{"formula": "Ge1 N3 Sr3", "sg": "R-3, rhombohedral", "xc": "r2SCAN+SOC", "remark": "The undoped crystal's own electrons and holes change the coefficient by 10 μV/K or more up to 10¹⁹ per cm³ at 600 K and up to 10²⁰ at 900 K, and the second set's often at heavier doping and lower temperature too. Those values, of which some even have their sign reversed, hang on the gap, and on giving electrons and holes the same relaxation time. r2SCAN usually makes a gap too narrow. HSE06 gives these bands a gap of 0.79 eV", "intrinsic carrier concentration ni at T = 300 K [per cm³]": 1.3e+16, "intrinsic carrier concentration ni at T = 600 K [per cm³]": 2.3e+18, "intrinsic carrier concentration ni at T = 900 K [per cm³]": 1.7e+19}
{"formula": "α-BaZn2As2", "sg": "Pnma", "xc": "r2SCAN+SOC", "remark": "The undoped crystal's own electrons and holes change the coefficient by 10 μV/K or more up to 10¹⁸ per cm³ at 600 K and up to 10¹⁹ at 900 K, and the second set's often at heavier doping and lower temperature too. Those values, of which some even have their sign reversed, hang on the gap, and on giving electrons and holes the same relaxation time. r2SCAN usually makes a gap too narrow. HSE06 gives these bands a gap of 0.72 eV", "intrinsic carrier concentration ni at T = 300 K [per cm³]": 6.8e+14, "intrinsic carrier concentration ni at T = 600 K [per cm³]": 2.4e+17, "intrinsic carrier concentration ni at T = 900 K [per cm³]": 2.4e+18}
{"formula": "Cu2 Hg1 S2 Se2 Sn1", "sg": "C2, monoclinic", "xc": "r2SCAN+SOC", "remark": "The undoped crystal's own electrons and holes change the coefficient by 10 μV/K or more up to 10¹⁹ per cm³ at 300 K, up to 10²⁰ at 600 K and up to 10²⁰ at 900 K, and the second set's often at heavier doping and lower temperature too. Those values, of which some even have their sign reversed, hang on the gap, and on giving electrons and holes the same relaxation time. r2SCAN can close a real gap. HSE06 gives these bands a gap of 0.49 eV", "intrinsic carrier concentration ni at T = 300 K [per cm³]": 2.6e+18, "intrinsic carrier concentration ni at T = 600 K [per cm³]": 1e+19, "intrinsic carrier concentration ni at T = 900 K [per cm³]": 2.7e+19}
{"formula": "dysprosium diselenide", "sg": "P4/nmm, tetragonal", "xc": "r2SCAN+SOC", "remark": "The undoped crystal's own electrons and holes change the coefficient by 10 μV/K or more up to 10²⁰ per cm³ at 300 K, up to 10²¹ at 600 K and up to 10²¹ at 900 K, and the second set's often at heavier doping and lower temperature too. Those values hang on the overlap, and on giving electrons and holes the same relaxation time. r2SCAN can close a real gap", "intrinsic carrier concentration ni at T = 300 K [per cm³]": 3.8e+21, "intrinsic carrier concentration ni at T = 600 K [per cm³]": 3.8e+21, "intrinsic carrier concentration ni at T = 900 K [per cm³]": 3.8e+21}
{"formula": "Cs1 S4 Sb2", "sg": "P-1, triclinic", "xc": "HSE06+SOC", "intrinsic carrier concentration ni at T = 900 K [per cm³]": 8.9e+14}
{"formula": "As1 O1 Y1 Zn1", "sg": "P4/nmm, tetragonal", "xc": "HSE06+SOC", "intrinsic carrier concentration ni at T = 900 K [per cm³]": 2.8e+15}
{"formula": "As1 Pd1 Tb1", "sg": "Pnma, orthorhombic", "xc": "HSE06 hybrid DFT", "intrinsic carrier concentration ni at T = 300 K [per cm³]": 6e+18, "intrinsic carrier concentration ni at T = 600 K [per cm³]": 2.1e+19, "intrinsic carrier concentration ni at T = 900 K [per cm³]": 4.8e+19}
{"formula": "indium monosulfide", "sg": "R3m, rhombohedral", "xc": "HSE06+SOC", "intrinsic carrier concentration ni at T = 900 K [per cm³]": 8.5e+14}